{"formula": "interstitial O near the interface of SiO2 on 4H-SiC(1-100)", "case": "0.1 Å into the amorphous SiO2 from interface 2, bonded to 3 Si at charge +2, bonded to 2 Si at charge -2", "xc": "HISS", "remark": "one site in one model; includes a wider rearrangement of the stack; the defect moves or rebonds away from this site; the same calculation in HSE06 missed its lab check", "E_t − E_v (+1/0), 4H-SiC [eV]": 1.46}